Na4BaS2Cl2 (space group No. 123)
functional: PET-MAD-S 1.6 (machine-learned potential)
elastic constant C44: 6.55 GPa
Poisson's ratio (Hill average): 0.327
longitudinal speed of sound in a polycrystal: 3.934 km/s
transverse speed of sound in a polycrystal: 1.996 km/s
elastic Debye temperature: 214.9 K